LiBCl4 (I-4) was studied in GGA-PBEsol, where its wavenumber of the most intense Raman band in the region above 50 cm⁻¹ equals 399 cm⁻¹, its dS/dΩ of the strongest Raman line with ω > 50 cm⁻¹ equals 60.4 10⁻⁹ per cm and steradian, its differential Raman cross-section per unit volume summed over all non-LO lines above 50 cm⁻¹ equals 167.8 10⁻⁹ per cm and steradian, its area of the dominant Raman line normalised to that of the whole spectrum equals 36 % and its highest Γ-point phonon frequency without LO–TO splitting equals 672 cm⁻¹.